Simulation summary

orthorhombic CuRu5MoW [Amm2, No. 38], cell parameters taken from WMoRu5Ag / r2SCAN / ⟨dNN⟩ 2.687 Å / average Cu-site bond length (12 nearest neighbors) 2.718 Å
tetragonal Zn2Hg2BeSe5 [I-4m2, No. 119], +2.4% strain applied along the [100] axis / N12-SX / theoretical Eg^dir 1.317 eV
monoclinic Pd8V3Nb [C2/m, No. 12] / PET-OMat-S (machine-learned potential) / volume 15 A^3/atom
zinc-blende AlAs [F-43m], -1% biaxial strain in the (111) plane / MACE-MPA-0+D3(BJ) (machine-learned potential) / total energy per atom referenced to zero strain 2.446 meV/atom / avg. in-plane stress (+ = tension) -1.736 GPa
monoclinic CdZn2HgSSe3 [Cm, No. 8], +0.75% equibiaxial strain in (001) / PBEsol / lowest ω_opt(Γ) (< 0 if imaginary) 27.56 cm⁻¹
tetragonal AgAu4Ni [P4/mmm, No. 123] / PBEsol / average DOS within approximately ±0.2 eV of the Fermi level 0.463 states/eV per atom
monoclinic MnTaTe4 [P2/m, No. 10] / rVV10 (remark: without LO-TO splitting) / highest optical phonon frequency at Γ 205 cm⁻¹
trigonal Zn2KCsP2 [P-3m1, No. 164] / PET-OMat-S (machine-learned potential) / Hill-averaged shear modulus GH 22.97 GPa / E_VRH 56.57 GPa / elastic stiffness c11 100.2 GPa / elastic stiffness c12 28.01 GPa / elastic stiffness c13 9.57 GPa / elastic stiffness c33 48.12 GPa
face-centered cubic ruthenium metal / PBEsol / average DOS within approximately ±0.4 eV of the Fermi level 1.069 states/eV per atom / Hill-averaged shear modulus GH 205.2 GPa / E_VRH 513.4 GPa / elastic stiffness c11 521.0 GPa / elastic stiffness c12 255.3 GPa / elastic stiffness c44 274.5 GPa [measured: Ru (P63/mmc): shear modulus = 172.6 GPa, Young's modulus = 414 GPa (static)]
Pt8NiPd [P4/m], -0.8% biaxial strain in the (001) plane / PBEsol / magnetization M 0.1 μB per atom
tetragonal BiLa2Sb [P4/mmm, No. 123] / PET-OMat-S (machine-learned potential) / Hill-averaged shear modulus GH 24.19 GPa / E_VRH 62.08 GPa / elastic stiffness c11 78.51 GPa / elastic stiffness c12 50.14 GPa / elastic stiffness c13 14.23 GPa / elastic stiffness c33 115.2 GPa
KNa2N9 [C2/m] / r2SCAN / enthalpy of formation -0.1 eV atom⁻¹